[PBEsol] Cd2Zn3S3Se2 [R3m]: reciprocal of the direction-averaged inverse hole effective mass = 0.290 m_0, G_H = 22.99 GPa, Hill-averaged Young's modulus = 61.71 GPa, C11 = 95.63 GPa, C12 = 51.28 GPa